DFT results

| Compound | Symmetry | Method | abs(CQ) for Bi [MHz] | Highest Bi NQR frequency [MHz] |
|---|---|---|---|---|
| Sr₄IrBi | C2/c | r2SCAN meta-GGA | 206 | 34.3 |